Computed values

crystal & case & theory & remark & result \\
\hline
amorphous phase of In-Ga-Zn-O with 1:2:1 cation stoichiometry & In atom (bonded to 5 O; 2.56 Å from the defect) at interstitial H (charge +1; as a hydroxyl; nearest metals Ga at 2.4 Å, In at 2.6 Å, In at 2.7 Å, In at 2.9 Å and In at 3.0 Å) & HSE06 on r²SCAN geometries & such values missed their lab check, which had only other elements; a learned potential made the glass & ¹¹⁵In NQCC (C_Q) -293 MHz \\
amorphous SiO$_{2}$ with 4.1×10¹⁴ OH/cm² & reaction O-H* + MoO2Cl2 → O-MoO2Cl* + HCl at a full inhibitor layer of (dimethylamino)trimethylsilane (bound by SiMe3(NMe2) + H* → SiC3H9* + C2H7N; 2.8 per nm²), less one molecule per cell,, 10 Pa gas pressure, 1.45 nm² cell & transition-state theory on rev-vdW-DF2//r²SCAN+rVV10 & not checked against measurements; one patch of a glass that a learned potential made; the slab has a lower form; with estimated vibrations & log₁₀ of the net reaction rate per surface site (s⁻¹) at 250 °C, side reactions ignored -3.6; log₁₀ of the net reaction rate per surface site (s⁻¹) at 400 °C, side reactions ignored -2.9; log₁₀ of the net reaction rate per surface site (s⁻¹) at 550 °C, side reactions ignored -2.3 \\
C_B next to an adsorbed H atom in freestanding single-layer h-BN & - & r²SCAN+rVV10 & the carrier is lower when delocalised; one charge is never the lowest in HSE06 (negative U); the conduction band edge is a weakly bound state; such values missed their lab check & donor level (1+/0) below E$_{c}$ 6.21 eV \\
pseudomorphic W on Ir(110) & - & PBEsol & the same calculation in r2SCAN+rVV10 missed its lab check on wetting & per-atom energy of deposited monolayer 1 relative to the unstrained bulk metal (negative if the film wets the substrate) -0.11 eV; ΔE per atom for adding monolayer 2 from unstrained bulk metal 0.49 eV; ΔE per atom for adding monolayer 3 from unstrained bulk metal 0.29 eV; change in surface energy on adding the first monolayer, relative to the bulk metal -0.17 J/m2; per-atom atomization energy of the first adsorbed monolayer, to free atoms and the bare substrate 9.25 eV; ΔE$_{bury}$ per atom (first ML beneath one substrate layer) -0.70 eV \\
Sb in place of one Si atom 2.5 Å below the Si-terminated tetragonal WSi2(112) surface & - & BEEF-vdW on rescaled rev-vdW-DF2 geometries & the same calculation in rev-vdW-DF2 missed its lab check on pure metals; metastable, as a structure with a displaced host atom lies lower & formation energy of substitutional Sb at the Si site relative to SbH$_{3}$(g) − 3/2 H$_{2}$(g) and Si(s) 1.03 eV; seg. energy (ref. like site at depth 4.4 Å, negative favors this site) 0.24 eV \\
O vacancy that has trapped two H in amorphous In–Ga–Zn oxide of composition In:Ga:Zn = 1:3:6 & averaged across sites & HSE06 (relaxed in HSE06) + transition-state theory with r²SCAN prefactors & a learned potential made the glass; not checked against measurements & log10 of the hop rate (s⁻¹) for the lowest-barrier H jump between metal atoms, charge state 0, 100 °C 2.7; log10 of the hop rate (s⁻¹) for the lowest-barrier H jump between metal atoms, charge state 0, 250 °C 5.7; log10 of the hop rate (s⁻¹) for the lowest-barrier H jump between metal atoms, charge state 0, 400 °C 7.4 \\
conversion of HCl and Si(OH)(OSiH$_{3}$)$_{3}$ to H$_{2}$O and SiCl(OSiH$_{3}$)$_{3}$ in an aqueous medium & in pure water, 1 M undissociated molecules, continuum solvation only & DLPNO-CCSD(T)/CBS//B3LYP-D4 plus ωB97M-V/SMD solvation & checked against only a few measurements & Gibbs free energy change for the reaction at 25 °C 8.7 kJ mol⁻¹ \\
O on N's site in a stack of monoclinic HfO2(010) between TiN(001) electrodes with 3.7 more O per nm² & 4.2 Å inside the electrode from interface 1, at a site bonded to 6 Ti, 9.4×10¹³ per cm² & LAK & one site in one model; only its sign was checked against measurements & change in the barrier to electrons at the gate electrode (positive when the effective work function goes up) 0.04 eV \\